| Formula | Symmetry | System | Functional | Remark | Result |
|---|---|---|---|---|---|
| tetragonal ZnCdSrSi2 | I-4m2, no. 119 | - | DFT (PBEsol) | - | density of states within about 0.2 eV of the Fermi level 0.197 states/eV per atom; Drude plasma energy (mean over directions) 3.918 eV; Drude plasma energy (in the basal plane) 4.203 eV; Drude plasma energy (along c) 3.274 eV; resistivity times mean free path, ρλ (mean over directions) 27.34 10⁻¹⁶ Ω m²; resistivity times mean free path, ρλ (in the basal plane) 24.26 10⁻¹⁶ Ω m² |
| tetragonal ZnAg2Cl4 | I-42m, no. 121 | - | DFT (PBEsol) | - | static permittivity 6.7 |
| rhombohedral Zn2Pb3S4Te | R3m, no. 160 | - | DFT (r2SCAN) | without LO-TO splitting | top optical phonon 306 cm⁻¹ |
| orthorhombic GaLa3O6 | Cmc21, no. 36 | under an applied pressure of 12 GPa | PBEsol0 | - | calculated smallest direct gap 6.438 eV |